Formula	Symmetry	Case	Theory	Remark	Calculated smallest direct gap [eV]
orthorhombic SrPbZr₂O₆	Amm2	lattice parameters set to CaPbZr₂O₆ values	DFT-PBEsol	-	3.318
trigonal HfSSe	P3m1	-	DFT (LDA)	doubtful: the gap is so narrow that the bands may be crossed or inverted	0.854